First-principles data

| formula | symmetry | case | functional | remark | result |
|---|---|---|---|---|---|
| the reaction CNH* → CN* + H* on Ni(111) | - | - | harmonic transition-state theory on r²SCAN+rVV10//rev-vdW-DF2 | the same calculation in rev-vdW-DF2 missed its lab check on barriers | log₁₀ of the forward rate constant kf (s⁻¹) at 200 °C 4.7; log₁₀ of the forward rate constant kf (s⁻¹) at 300 °C 6.1; log₁₀ of the forward rate constant kf (s⁻¹) at 400 °C 7.1; log10 of the backward rate constant in site⁻¹ s⁻¹ at 300 °C and unit coverages 3.5 |
| breaking of the Si–N bond by two molecules of aqueous HF in a Si(NH2)3-N(SiH3)2 cluster representing silicon nitride | - | 3 further explicit waters, etchant at 1 mol/L, its parts already together, associative path | ωB97M-V/SMD//B3LYP-D4 | this method missed its lab check | electronic energy change on forming the reactant complex from the isolated reactants -66.1 kJ mol⁻¹; electronic energy of TS1 (Si–F bond formation) relative to the isolated reactants -61.1 kJ mol⁻¹; electronic energy of the first intermediate (adduct) relative to the separated reactants -113.5 kJ mol⁻¹; TS2 electronic energy (2 × H transfer, vs. free reactants) -96.7 kJ mol⁻¹; Eel(INT2, adduct) − Eel(separated reactants) -145.2 kJ mol⁻¹; TS3 electronic energy referenced to the free reactants (Si-F bond-forming step) -134.3 kJ mol⁻¹ |
| a-In–Ga–Zn–O with cation ratio In:Ga:Zn = 4:2:3 | - | In atom (neighbours O at 2.06, 2.06 and 2.11 Å; H at 1.73 Å; nearest metal Zn at 3.17 Å; 1.73 Å from the defect) at an O vacancy holding two H (charge 0; as two H on metals; the missing O was bonded to 4 In; nearest metals In at 2.1 Å, In at 2.2 Å, In at 2.6 Å, In at 2.6 Å and In at 3.3 Å) | r2SCAN | not checked against measurements; a learned potential made the glass; with the core hole its sign may differ | initial-state In 1s core-level binding energy shift relative to the In average in the defect-free film 0.18 eV; initial-state ΔBE(In 1s) vs. the same atom without the defect 0.43 eV |
| gas-phase protolysis Ni(acac)2 + CH3OH → Ni(CH3O)(acac) + Hacac | - | Hacac: acetylacetone (enol), acac: acetylacetonate | ωB97X-D3(BJ) | - | length of the hydrogen–oxygen bond that reacts in the second reactant 0.96 angstrom; Mayer bond order (MBO) of the reactive H–O bond in the second reactant 0.98 |
| reaction Ru(CH3NC(CH3)NCH2)(Me-amd)(CO)2* → Ru(Me-amd)(CO)2* + CH3NC(CH3)NCH2* on Ru/Si-terminated CsCl-type RuSi(110) | - | Me-amd: N,N'-dimethylacetamidinate | optB88-vdW//rev-vdW-DF2 | this method puts whole depositions too far uphill | energy change of the surface reaction, each species adsorbed on its own -0.76 eV |
| interstitial K in amorphous Al3O3N | - | Fermi level at mid-gap | PBEsol on r²SCAN geometries | not checked against measurements; a learned potential made the glass | q of the most stable charge state 1 e |
| [Ru(OH)3(H2O)3]⁺ cation in water | - | octahedral, triplet | ωB97M-V/SMD//B3LYP-D4 with no outer waters | - | minimum ruthenium–hydroxide Wiberg bond index 0.74; WBI_max(Ru–OH) 0.82; WBI for the Ru–O_water bond 0.26 |
| clean (111) facet of Cu | - | reaction RuO4 → RuO4* (between the inhibitors) at a full inhibitor layer of benzotriazole (bound by benzotriazole → C6H4N3* + ½ H2; 4.7 per nm²), less one molecule per cell,, 1.48 nm² cell, gas at 10 Pa | transition-state theory on optB88-vdW//r²SCAN+rVV10 | not checked against measurements; from a constrained structure, not a true saddle; the inhibitors move aside, over an unknown barrier; the top may be a constrained point on the way into the layer; with estimated vibrations | log10(k_rev/s⁻¹) at 250 °C -4.4; log10 of the reactive sticking coefficient at 250 °C -0.6 |
| a bilayer of MoSSe (S-Mo-Se from the bottom) on MoSe2 midway between AbA BaB and AbA CbC stacking | - | sites lettered from the bottom, anions in capitals, strained to a common lattice | RPA@PBEsol on r²SCAN+rVV10 geometries | not checked against measurements; sensitive to the layer spacing, which this method didn't relax | ΔE relative to AbA BaB stacking 20.40 meV per unit cell |
| m-ZrO2 (space group P21/c) with uncompensated oxygen vacancies at 1.56% of oxygen sites | - | stress-free, Zr32O63 cell | LDA | not checked against measurements | energy relative to the polar orthorhombic Pca2_1 phase -33.3 meV per formula unit |
| gas-phase protolysis CoCp(CO)2 + N2H4 → Co(NH2NH)(CO)2 + CpH | - | - | r²SCAN-D4//ωB97X-D3(BJ) | the same calculation in ωB97M-V missed its lab check on activation energies | Δ‡H at 298 K (singlet PES, referenced to separated reactants) 128.3 kJ mol⁻¹ |
| isolated neutral O–Pt diatomic system | - | lowest electronic state found, relative to the separate atoms | scalar-relativistic PBE0 | not checked against measurements; lacks spin-orbit coupling, which matters here | interatomic potential at 1.4 Å 0.032 eV; interatomic potential at 1.5 Å -2.585 eV |
| wurtzite Al0.86Sc0.14N(0001) capacitor with short-circuited Mo(111) electrodes | - | 8 cation planes thick, ordered alloy with zigzag chains of the rarer cation, bcc Mo strained to fit the film, abrupt single-domain model | r²SCAN+rVV10 | the same calculation in HSE06 missed its lab check; the electrode is strained by up to 5.8% | φBn at the interface where P points from the electrode into the film 1.71 eV; Φn (P pointing toward the interface) 1.46 eV; Schottky barrier for holes ΦBp (P away from the contact) 2.18 eV; Φp (P pointing toward the interface) 2.43 eV |
| aqueous-phase Si-Si bond-breaking reaction of HF2⁻ with the Si(OH)-Si dimer of a nine-atom Si(100) cage saturated with hydrogen (a cluster model of silicon) | - | 3 further explicit waters, etchant at 1 mol/L, associative path | r²SCAN-D4/SMD//B3LYP-D4 | this method missed its lab check; the change with temperature is unreliable | log₁₀(k_TST/s⁻¹) per bond (80 °C, [etchant] = 1 M) 4.9 |
| Hf(NMe2)4 adsorbed on β-Si3N4(0001) with 6.0 OH and 6.0 NH per nm² | - | coverage 0.67 per nm², reacted: HfC8H25N4 (with H from the surface, on O) | RPBE-D3//r²SCAN+rVV10 | not checked against measurements; the surface is metastable, as it has a lower form; other products may be lower | reactive adsorption energy from the gas (negative if exothermic) -1.88 eV |
| cyclo[CH(SiCl2)CHCHCHCH] adsorbed on Sc/Si-terminated ScSi(010) (axes c < a < b) | - | - | rev-vdW-DF2 | the program warned about an electronic state | minimum adsorbate–surface Cl–Sc distance 2.57 angstrom; minimum adsorbate–surface Si–Sc distance 2.74 angstrom; minimum adsorbate–surface C–Sc distance 2.63 angstrom; longest chlorine-silicon bond length in the adsorbate 2.30 angstrom; Si–C bond length in the adsorbate 1.96 angstrom; maximum C-C bond length within the adsorbate 1.49 angstrom |
| bare monoclinic-phase ZrO2 (-111) substrate | - | F atom (bonded to 2 Zr of the surface) of reacted NF3 (split into NO (with O from the slab, with no bond to the surface) and 3 × F (on Zr)), coverage 0.75 per nm² | r²SCAN+rVV10 | other products may be lower | min. F-Zr bond length (to surface) 2.17 angstrom; max. F-Zr bond length (adsorbate-substrate) 2.18 angstrom; height above the topmost non-hydrogen atom of the adsorbate-free surface 0.0 angstrom |
| bare (001) face of TiSi2 in the C54 structure (Strukturbericht notation) | - | reaction Hf(NMe2)4 → Hf(NMe2)3* + NMe2* (Hf(NMe2)4 = tetrakis(dimethylamido)hafnium) at a full inhibitor layer of aniline (bound by aniline → C6H6N* + H*; 4.5 per nm²), 1.57 nm² cell | rev-vdW-DF2//r²SCAN+rVV10 | not checked against measurements; from a constrained structure, not a true saddle; other bonds change too; the slab has a lower form | apparent barrier (transition state vs. separated reactants) 4.38 eV; energy barrier with respect to the adsorbed state 4.91 eV; change in transition-state energy on inhibition, inhibited minus uninhibited, most favourable site on each surface 6.99 eV |
| bilayer of GaSe-type In2SSe (Se-In-In-S from the bottom) on InSe in AbbA BccB stacking | - | sites lettered from the bottom, anions in capitals, strained to a common lattice | LDA | not checked against measurements | interlayer spacing d (between the facing atomic planes) 2.891 angstrom; electrostatic potential difference (vacuum above minus vacuum below) -221.1 mV; in-plane rigid-layer mode frequency 14.2 cm^-1; LB mode frequency (rigid-layer approximation) 25.3 cm^-1 |
| the gas-phase dissociative electron attachment e⁻ + allyl → C2H3 + CH2⁻ | - | parent molecule: allyl radical | r²SCAN-D4//ωB97X-D3(BJ) | not checked against measurements | 0 K thermochemical threshold energy 4.62 eV |
| non-crystalline TiO2 with 4.1 surface OH groups per square nanometer | - | reaction O-H* + TiCl4 → O-TiCl3* + HCl at a full inhibitor layer of aniline (bound by aniline + OH* → C6H6N* + H2O; 2.7 per nm²), 1.46 nm² cell, gas at 10 Pa | transition-state theory on r²SCAN+rVV10 | not checked against measurements; one patch of a glass that a learned potential made; with estimated vibrations | Arrhenius Ea of the reaction from the adsorbed state at 250 °C 0.83 eV; log10(A / s⁻¹) for the reaction from the adsorbed state at 250 °C 13.1; log10 of the forward rate constant from the adsorbed state (s⁻¹) at 250 °C 5.1; Ea for desorption of the gaseous product (Arrhenius, 250 °C) 0.25 eV; lg(A/s⁻¹), desorption of the gaseous product, T = 250 °C 15.2; common logarithm of k_des in s⁻¹ for the volatile product at 250 °C 12.8 |
| a-In–Ga–Zn–O with cation ratio In:Ga:Zn = 4:1:1 | - | In atom (bonded to 6 O at 2.15 to 2.25 Å), defect-free, quenched sample 4 | r2SCAN | such values missed their lab check, which had only other elements; a learned potential made the glass | quadrupole coupling constant C_Q of ¹¹⁵In -143 MHz; electric field gradient asymmetry parameter 0.32 |
| unsupported (111) nanosheet comprising 2 cationic layers of orthorhombic Pbcn-HfO2 | - | indexed on a 4.9 × 5.7 × 5.2 Å cell, bare | r²SCAN+rVV10 | not checked against measurements | avg. bond length (cation layer no. 1 from the surface, top/bottom avg.) 2.042 angstrom |
| a-In–Ga–Zn–O with cation ratio In:Ga:Zn = 1:2:1 | - | Ga atom (bonded to 4 O; 3.02 Å from the defect) at an O vacancy (charge +2; the missing O was bonded to 2 Ga and 1 Zn; nearest metals Zn at 2.2 Å, Ga at 2.3 Å, Ga at 2.3 Å, Ga at 3.0 Å and Ga at 3.2 Å) | r2SCAN | not checked against measurements; a learned potential made the glass; without the cell's charged background, about 0.2 eV higher per unit of positive charge; with the core hole its sign may differ | initial-state Ga 1s core-level binding energy shift relative to the Ga average in the defect-free film -0.03 eV; initial-state ΔBE(Ga 1s) vs. the same atom without the defect 0.15 eV |
| α-cristobalite SiO2(101) with 4.9 single silanols per nm² | - | band of the Hf-O stretch of OH bonded to Hf (the lower in wavenumber of 2 such; one mode per cell) at the reacting site after the step Hf-O-H* + SiCl4 → Hf-O-SiCl3* + HCl (earlier: HfCl4 binds at O-H and loses Cl as HCl, then H2O replaces the grafted group's Cl with OH, releasing HCl (three times)), 1.6 nm² cell | r²SCAN+rVV10 | the product may have lower forms | mean bond distance of the stretching bonds 2.010 angstrom; bond-parallel Cartesian force constant k∥ between the two bonded atoms 15.6 eV/Å²; relative weight of the specified vibration in the band 74 % |
| perovskite CaTiO3 with 5 Zr for Ti in 8 formula units | - | one quasi-random cell, stress-free, space group P1, pseudocubic axes a ≤ b ≤ c | PBEsol on r²SCAN+rVV10 geometries | this method missed its lab check | a-axis high-frequency permittivity ε∞ 5.13; high-frequency dielectric constant along b 4.99; optical-frequency dielectric constant for E ∥ c 5.03 |
| bare Mo(110) | - | reaction Ru(dmpd)2 → C14H21Ru* + H* (by C-H scission; Ru(dmpd)2 = bis(2,4-dimethylpentadienyl)ruthenium), 1.12 nm² cell, gas at 10 Pa | transition-state theory on rev-vdW-DF2//r²SCAN+rVV10 | this method missed its lab check on sticking probabilities; the adsorbed molecule has a nearly broken bond | lg(r_net / s⁻¹) per site, competing pathways excluded, T = 150 °C 4.2; lg(r_net / s⁻¹) per site, competing pathways excluded, T = 250 °C 4.1; lg(r_net / s⁻¹) per site, competing pathways excluded, T = 350 °C 4.1; lg(r_net / s⁻¹) per site, competing pathways excluded, T = 450 °C 4.1 |
| CH4 on fluorinated bixbyite Y2O3(111) (3.1 bridging F/nm²) | - | coverage 0.52 per nm², intact | r²SCAN+rVV10 | - | net Bader charge of the adsorbate -0.01 e; E_vac(after adsorption) − E_vac(before adsorption) -0.08 eV |
| amorphous SiO2 on amorphous InGaZnO4 | - | O atom (bonded to 1 Sn at 1.92 Å and 2 In at 2.15 to 2.18 Å; bonded to the added Sn; 1.1 Å into the amorphous InGaZnO4 from the interface) at Sn on Ga's site with added H (charge +2; 3.1 Å into the amorphous InGaZnO4 from the interface) in a stack | PBEsol ΔSCF on HSE06 geometries | atoms' shifts narrowly missed their lab check; one small model of the interface | oxygen 1s binding energy minus its average over the interior of the amorphous InGaZnO4 lacking the defect 0.61 eV; O 1s ΔBE (initial-state part, ref. mean BE inside a-InGaZnO4 without the defect) 0.53 eV; screening contribution to the O 1s binding-energy shift with respect to the average inside the a-InGaZnO4 without the defect 0.08 eV |
| hydroxylated α-Al2O3(0001), with 15.3 bridging OH per nm² | - | Cl atom (bonded to Si; accepting an H bond from O; one of 2 alike) of intact adsorbed SiCl2, coverage 0.73 per nm² | r²SCAN+rVV10 | - | Cl–Si bond length 2.17 angstrom; H-to-acceptor distance in the hydrogen bond received from oxygen 2.32 angstrom; height above the topmost non-hydrogen atom of the adsorbate-free surface 2.7 angstrom |
| isolated neutral Mg–Lu diatomic system | - | lowest electronic state found, the interaction energy over the bare nuclei's repulsion | scalar-relativistic r²SCAN | not checked against measurements | Coulomb screening function at an internuclear distance of 1.2 Å 0.00470; Coulomb screening function at an internuclear distance of 1.3 Å 0.00349; Coulomb screening function at an internuclear distance of 1.4 Å 0.00261; Coulomb screening function at an internuclear distance of 1.5 Å 0.00197; Coulomb screening function at an internuclear distance of 1.6 Å 0.00151; Coulomb screening function at an internuclear distance of 1.8 Å 0.000920 |
| lutetium monosilicide | Cmcm | 0.2 at.% excess Si | RPBE + transition-state theory with r²SCAN vibrations | the same calculation in r2SCAN missed its lab check on diffusion in compounds; a lower path may exist | activation energy for net-transport (not tracer) diffusion of Si along the b axis at 300 °C 2.28 eV; log10 D_Si (cm²/s) at 100 °C, ∥ b, net transport, not tracer -36.5; log10 D_Si (cm²/s) at 300 °C, ∥ b, net transport, not tracer -25.7; log10 D_Si (cm²/s) at 400 °C, ∥ b, net transport, not tracer -22.8 |